Crystal & System & Method & Remark & Result \\
\hline
freestanding (11$\bar{2}$0)-oriented film of wurtzite GaN (P63mc, 5 cation layers thick) & clean surface & HSE06 on r2SCAN+rVV10 geometries & not checked against measurements; the k-mesh can miss a band edge & E$_{vac}$ − E$_{VBM}$ averaged over both surfaces 6.49 eV; mean electron affinity of the two faces 3.56 eV; calculated E$_{g}$ (counting any surface states) 2.9 eV \\
free-standing (010)-oriented film of polar orthorhombic HfO$_{2}$ (Pmn21, 5 cation layers thick) & bare slab, Miller indices for a 3.4 × 5.1 × 3.8 Å cell & HSE06 on r2SCAN+rVV10 geometries & not checked against measurements; the k-mesh can miss a band edge & depth of the valence band maximum below the higher of the two surface vacuum levels 8.43 eV; E$_{vac}$ − E$_{VBM}$ at the surface with the lower E$_{vac}$ 7.72 eV; E$_{vac}$ − E$_{CBM}$ at the surface with the higher vacuum level 3.39 eV; electron affinity of the surface with the lower vacuum level 2.68 eV; calculated E$_{g}$ (counting any surface states) 5.0 eV \\
free-standing ZrO$_{2}$ slab (parent phase: polar orthorhombic Pca21, orientation: (100), cation layers: 6) & polar axis ∥ c, double-sided H$_{2}$O adsorption at 1 per 26 Å² per face & one-shot HSE06 on r2SCAN+rVV10 orbitals and geometries & not checked against measurements; sensitive to the arrangement of H; the k-mesh can miss a band edge & E$_{vac}$ − E$_{VBM}$ averaged over both surfaces 7.92 eV; mean electron affinity of the two faces 2.22 eV; calculated E$_{g}$ (counting any surface states) 5.7 eV \\
self-supporting (001)-cut sheet of tetragonal anatase (I41/amd) TiO$_{2}$ made up of 3 layers of cations & clean surface & one-shot HSE06 on r2SCAN+rVV10 orbitals and geometries & this method missed its lab check; the k-mesh can miss a band edge & IP (bulk VBM, average of both sides) 7.97 eV \\
free-standing Hf$_{0.5}$Zr$_{0.5}$O$_{2}$ slab (parent phase: polar orthorhombic Pca21, orientation: (011), cation layers: 8) & alternating hafnium and zirconium planes, polar direction c, 1 by 2 cell of area 75 Å² in which the positive face gains 3 F⁻ and the negative face has 3 O replaced by F & r2SCAN+rVV10 & not checked against measurements; the k-mesh can miss a band edge & ionization potential E$_{vac}$ − E$_{VBM}$ at the positively polarized surface 6.89 eV; ionization energy (IE) at the face with negative polarization charge 6.90 eV; χ (P⁺ surface) 2.84 eV; electron affinity of the negative polar surface 2.85 eV; calculated E$_{g}$ (counting any surface states) 4.0 eV \\
theta-Al$_{2}$O$_{3}$ (100) slab model (space group C2/m, 6 cation layers, no substrate) & 3 HF adsorbed per side per 33 Å², (2×1) surface unit cell, indices of the 11.8 × 2.9 × 5.6 Å bulk cell & r2SCAN+rVV10 & not checked against measurements; some molecules are loosely bound and turn easily; sensitive to the arrangement of H; the k-mesh can miss a band edge & E$_{vac}$ − E$_{VBM}$ averaged over both surfaces 8.09 eV; mean electron affinity of the two faces 2.53 eV; calculated E$_{g}$ (counting any surface states) 5.6 eV \\
freestanding (10$\bar{1}$0)-oriented film of wurtzite ZnO (P63mc, 6 cation layers thick) & clean surface & r2SCAN+rVV10 & the same calculation in HSE06 missed its lab check; the k-mesh can miss a band edge & IP (bulk VBM, average of both sides) 6.26 eV \\
a free-standing (111) film of 2 cation layers cut from cubic (fluorite, Fm-3m) CeO2 & bare & one-shot HSE06 on r2SCAN+rVV10 orbitals and geometries & this method missed its lab check; the k-mesh can miss a band edge & IP (bulk VBM, average of both sides) 7.21 eV \\
a free-standing (100) film of 6 cation layers cut from α-PbO2-type (Pbcn) GeO2 & indexed on a 4.3 × 5.3 × 4.8 Å cell, bare & r2SCAN+rVV10 & the same calculation in HSE06 missed its lab check; the k-mesh can miss a band edge & IP (bulk VBM, average of both sides) 9.27 eV \\